{"formula": "calcium ferrite-type MgAl2O4", "sg": "Pnma", "xc": "r2SCAN", "main component V_zz of the EFG tensor at Mg [×10²¹ V/m²]": 0.64, "asymmetry parameter of the electric field gradient at Mg": 0.18, "absolute value of eQV_zz/h at the magnesium nucleus [MHz]": 3.08, "highest Mg NQR frequency [MHz]": 0.919}
{"formula": "Cu8Sc", "sg": "I4/mmm, No. 139", "xc": "r2SCAN", "main component V_zz of the EFG tensor at Sc [×10²¹ V/m²]": -2.61, "asymmetry parameter of the electric field gradient at Sc": 0.00, "absolute value of eQV_zz/h at the scandium nucleus [MHz]": 13.9, "highest Sc NQR frequency [MHz]": 2.97}
{"formula": "AuPdO2", "sg": "P6_3/mmc, No. 194", "xc": "r2SCAN", "main component V_zz of the EFG tensor at O [×10²¹ V/m²]": 1.10, "asymmetry parameter of the electric field gradient at O": 0.00, "absolute value of eQV_zz/h at the oxygen nucleus [MHz]": 0.682, "highest O NQR frequency [MHz]": 0.204}
{"formula": "Al9Ni3Ba2", "sg": "C2/c, No. 15", "xc": "r2SCAN", "main component V_zz of the EFG tensor at Ba [×10²¹ V/m²]": 3.32, "asymmetry parameter of the electric field gradient at Ba": 0.19, "absolute value of eQV_zz/h at the barium nucleus [MHz]": 18.9, "highest Ba NQR frequency [MHz]": 9.53}
{"formula": "Li6CaI8", "sg": "Fm-3m", "xc": "r2SCAN+rVV10", "main component V_zz of the EFG tensor at Li [×10²¹ V/m²]": -0.007, "asymmetry parameter of the electric field gradient at Li": 0.88, "absolute value of eQV_zz/h at the lithium nucleus [MHz]": 0.0067, "highest Li NQR frequency [MHz]": 0.0037, "main component V_zz of the EFG tensor at Ca [×10²¹ V/m²]": 0.00}
{"formula": "Re2Nd4O11", "sg": "P4_2/n, No. 86", "xc": "r2SCAN", "main component V_zz of the EFG tensor at Re [×10²¹ V/m²]": 33.0, "asymmetry parameter of the electric field gradient at Re": 0.13, "absolute value of eQV_zz/h at the rhenium nucleus [MHz]": 1547, "highest Re NQR frequency [MHz]": 462}
{"formula": "GaNb5Sb2", "sg": "I4/mcm, No. 140", "xc": "r2SCAN", "main component V_zz of the EFG tensor at Ga [×10²¹ V/m²]": 4.55, "asymmetry parameter of the electric field gradient at Ga": 0.00, "absolute value of eQV_zz/h at the gallium nucleus [MHz]": 18.8, "highest Ga NQR frequency [MHz]": 9.41, "main component V_zz of the EFG tensor at Sb [×10²¹ V/m²]": 14.1, "asymmetry parameter of the electric field gradient at Sb": 0.35}
{"formula": "InZr4C2S", "sg": "P-6m2, No. 187", "xc": "r2SCAN", "main component V_zz of the EFG tensor at S [×10²¹ V/m²]": 2.78, "asymmetry parameter of the electric field gradient at S": 0.00, "absolute value of eQV_zz/h at the sulfur nucleus [MHz]": 4.67, "highest S NQR frequency [MHz]": 2.34}